DFT results

DFT (r2SCAN) gives a (110)-oriented LiIn surface (Pm-3m) (18.9 Å thick layer) a mean distance to the nearest neighbour of 2.962 Å, a distance between the film's outermost nuclei of 18.11 Å and a shortest distance between two atoms of 2.956 Å. DFT (PBE) gives a (11-20)-oriented ordered Na0.5Li0.5AlS2 surface (P3m1) (7.7 Å thick layer) a mean distance to the nearest neighbour of 2.299 Å, a distance between the film's outermost nuclei of 7.183 Å and a shortest distance between two atoms of 2.111 Å. DFT (PBE) predicts that the (100) surface of InAl2PAs2 (Imm2) (8.2 Å film) has a mean distance to the nearest neighbour of 2.447 Å, a distance between the film's outermost nuclei of 6.724 Å and a shortest distance between two atoms of 2.347 Å. DFT (PBEsol) predicts that the (101) surface of Zr2Si (I4/mcm) (8.2 Å film) has a mean distance to the nearest neighbour of 2.707 Å, a distance between the film's outermost nuclei of 6.644 Å and a shortest distance between two atoms of 2.607 Å.